DFT results

[DFT-HSE06] wurtzite AlN doped with 4.17% Sb on the cation sites, zero stress, one Al46Sb2N48 special quasirandom structure (SQS) (remark: the same calculation in r2SCAN+rVV10 missed its lab check): high-frequency dielectric constant perpendicular to the c axis = 4.45, high-frequency relative permittivity ε∞ along c = 4.58
[r2SCAN+rVV10] wurtzite Al0.67Sc0.33N with Ga on 8.33% of the cation sites, (0001) film at 0% biaxial strain, one quasi-random Al28Sc16Ga4N48 cell (remark: this method missed its lab check): high-frequency dielectric constant perpendicular to the c axis = 5.06, high-frequency relative permittivity ε∞ along c = 5.30
[r2SCAN+rVV10] wurtzite Al0.67Sc0.33N doped with 16.7% B on the cation sites, (0001) growth plane, +3% biaxial strain, disorder represented by a single quasi-random Al24Sc16B8N48 supercell (remark: this method missed its lab check): high-frequency dielectric constant perpendicular to the c axis = 5.30, high-frequency relative permittivity ε∞ along c = 5.50
[DFT (LDA)] wurtzite AlN doped with 33.3% Gd on the cation sites, (0001) growth plane, 0% biaxial strain, disorder represented by a single quasi-random Al32Gd16N48 supercell (remark: the same calculation in r2SCAN+rVV10 missed its lab check): high-frequency dielectric constant perpendicular to the c axis = 5.91, high-frequency relative permittivity ε∞ along c = 5.95
[DFT-PBEsol] wurtzite Al0.83Sc0.17N doped with 2.08% La on the cation sites, zero stress, one Al39Sc8LaN48 special quasirandom structure (SQS) (remark: the same calculation in r2SCAN+rVV10 missed its lab check): high-frequency dielectric constant perpendicular to the c axis = 5.15, high-frequency relative permittivity ε∞ along c = 5.36
[DFT-HSE06] Ca and Si co-doped wurtzite GaN (8.33% and 8.33% of cation sites, respectively), zero stress, one Ga40Ca4Si4N48 special quasirandom structure (SQS) (remark: the same calculation in r2SCAN+rVV10 missed its lab check): high-frequency dielectric constant perpendicular to the c axis = 5.06, high-frequency relative permittivity ε∞ along c = 5.19
[DFT-HSE06] Mg and Zr co-doped wurtzite GaN (16.7% and 16.7% of cation sites, respectively), zero stress, one Ga32Mg8Zr8N48 special quasirandom structure (SQS) (remark: the same calculation in r2SCAN+rVV10 missed its lab check): high-frequency dielectric constant perpendicular to the c axis = 5.37, high-frequency relative permittivity ε∞ along c = 5.52
[DFT-HSE06] Mg and W co-doped wurtzite AlN (6.25% and 2.08% of cation sites, respectively), zero stress, one Al44Mg3WN48 special quasirandom structure (SQS) (remark: the same calculation in r2SCAN+rVV10 missed its lab check): high-frequency dielectric constant perpendicular to the c axis = 4.25, high-frequency relative permittivity ε∞ along c = 4.48
[DFT (LDA)] hexagonal wurtzite AlN with a cation-site Si fraction of 4.17% and an anion-site C fraction of 4.17%, zero stress, one Al46Si2C2N46 special quasirandom structure (SQS) (remark: the same calculation in r2SCAN+rVV10 missed its lab check): high-frequency dielectric constant perpendicular to the c axis = 4.55, high-frequency relative permittivity ε∞ along c = 4.78
[DFT-PBEsol] wurtzite Al0.67Sc0.33N doped with 8.33% Gd on the cation sites, zero stress, one Al28Sc16Gd4N48 special quasirandom structure (SQS) (remark: the same calculation in r2SCAN+rVV10 missed its lab check): high-frequency dielectric constant perpendicular to the c axis = 5.76, high-frequency relative permittivity ε∞ along c = 6.00
[DFT-r2SCAN] wurtzite AlN doped with 33.3% La on the cation sites, (0001) growth plane, -1% biaxial strain, disorder represented by a single quasi-random Al32La16N48 supercell (remark: the same calculation in r2SCAN+rVV10 missed its lab check): high-frequency dielectric constant perpendicular to the c axis = 5.98, high-frequency relative permittivity ε∞ along c = 5.99
[DFT-HSE06] Li and Ga co-doped wurtzite ZnO (4.17% and 4.17% of cation sites, respectively), zero stress, one Zn44Li2Ga2O48 special quasirandom structure (SQS) (remark: the same calculation in r2SCAN+rVV10 missed its lab check): high-frequency dielectric constant perpendicular to the c axis = 3.66, high-frequency relative permittivity ε∞ along c = 3.72
[DFT-PBEsol] Mg and Si co-doped wurtzite AlN (25% and 25% of cation sites, respectively), zero stress, one Al24Mg12Si12N48 special quasirandom structure (SQS) (remark: the same calculation in r2SCAN+rVV10 missed its lab check): high-frequency dielectric constant perpendicular to the c axis = 4.63, high-frequency relative permittivity ε∞ along c = 4.83
[DFT-PBEsol] Zn and V co-doped wurtzite AlN (8.33% and 4.17% of cation sites, respectively), zero stress, one Al42Zn4V2N48 special quasirandom structure (SQS) (remark: the same calculation in r2SCAN+rVV10 missed its lab check): high-frequency dielectric constant perpendicular to the c axis = 5.09, high-frequency relative permittivity ε∞ along c = 5.35
[r2SCAN+rVV10] wurtzite-structure GaN alloyed with Sc at 41.7% cation-site occupancy, Sc atoms filling entire columns along c, unstrained Ga28Sc20N48 supercell (remark: this method missed its lab check): high-frequency dielectric constant perpendicular to the c axis = 5.83, high-frequency relative permittivity ε∞ along c = 5.92
[DFT-HSE06] wurtzite Al0.67Sc0.33N doped with 4.17% Gd on the cation sites, zero stress, one Al30Sc16Gd2N48 special quasirandom structure (SQS) (remark: the same calculation in r2SCAN+rVV10 missed its lab check): high-frequency dielectric constant perpendicular to the c axis = 4.87, high-frequency relative permittivity ε∞ along c = 5.06
[DFT-PBEsol] wurtzite ZnO with Sn on 4.17% of the cation sites and compensating vacancies on 4.17% of the cation sites, stress-free, one quasi-random Zn44Sn2O48 cell (remark: the same calculation in r2SCAN+rVV10 missed its lab check; the gap is narrow, which makes responses unsure): high-frequency dielectric constant perpendicular to the c axis = 5.44, high-frequency relative permittivity ε∞ along c = 5.40
[DFT-HSE06] wurtzite Al0.75Sc0.25N doped with 8.33% La on the cation sites, zero stress, one Al32Sc12La4N48 special quasirandom structure (SQS) (remark: the same calculation in r2SCAN+rVV10 missed its lab check): high-frequency dielectric constant perpendicular to the c axis = 4.99, high-frequency relative permittivity ε∞ along c = 5.12
[DFT (LDA)] B and Lu co-doped wurtzite AlN (16.7% and 16.7% of cation sites, respectively), zero stress, one Al32B8Lu8N48 special quasirandom structure (SQS) (remark: the same calculation in r2SCAN+rVV10 missed its lab check): high-frequency dielectric constant perpendicular to the c axis = 5.29, high-frequency relative permittivity ε∞ along c = 5.39
[DFT (LDA)] wurtzite AlN doped with 4.17% B on the cation sites, (0001) growth plane, -2% biaxial strain, disorder represented by a single quasi-random Al46B2N48 supercell (remark: the same calculation in r2SCAN+rVV10 missed its lab check): high-frequency dielectric constant perpendicular to the c axis = 4.44, high-frequency relative permittivity ε∞ along c = 4.71
[DFT-r2SCAN] wurtzite Al0.75Sc0.25N with Hf on 6.25% of the cation sites and compensating vacancies on 2.08% of the cation sites, (0001) film at -2% biaxial strain, one quasi-random Al32Sc12Hf3N48 cell (remark: the same calculation in r2SCAN+rVV10 missed its lab check): high-frequency dielectric constant perpendicular to the c axis = 4.95, high-frequency relative permittivity ε∞ along c = 5.22
[DFT-r2SCAN] hexagonal wurtzite Al0.67Sc0.33N with a cation-site Zn fraction of 4.17% and an anion-site O fraction of 4.17%, zero stress, one Al30Sc16Zn2N46O2 special quasirandom structure (SQS) (remark: the same calculation in r2SCAN+rVV10 missed its lab check): high-frequency dielectric constant perpendicular to the c axis = 4.95, high-frequency relative permittivity ε∞ along c = 5.23
[DFT-HSE06] wurtzite Al0.67Sc0.33N with Ti on 12.5% of the cation sites and compensating vacancies on 4.17% of the cation sites, stress-free, one quasi-random Al24Sc16Ti6N48 cell (remark: the same calculation in r2SCAN+rVV10 missed its lab check): high-frequency dielectric constant perpendicular to the c axis = 5.20, high-frequency relative permittivity ε∞ along c = 5.56
[DFT-r2SCAN] wurtzite AlN doped with 16.7% Er on the cation sites, zero stress, one Al40Er8N48 special quasirandom structure (SQS) (remark: the same calculation in r2SCAN+rVV10 missed its lab check): high-frequency dielectric constant perpendicular to the c axis = 4.67, high-frequency relative permittivity ε∞ along c = 4.83